Computed values

amorphous InGaZnO<sub>4</sub> (a-InGaZnO<sub>4</sub>), O atom (bonded to 2 Ga and 1 Zn; 3.50 Å from the defect) at interstitial H (charge -1; as a hydroxyl; nearest metals Zn at 2.3 Å, Ga at 2.4 Å, Zn at 2.6 Å, Ga at 2.7 Å and Zn at 2.7 Å) by LAK on r2SCAN geometries (remark: such values missed their lab check; a learned potential made the glass; the structure isn't a minimum in HSE06; it may ionize in a larger cell; metals trap two of the electrons, and in HSE06 such forms are almost never as stable as charge +1; includes a lasting rearrangement of the glass) → ¹⁷O NMR quadrupolar coupling parameter C_Q 4.61 MHz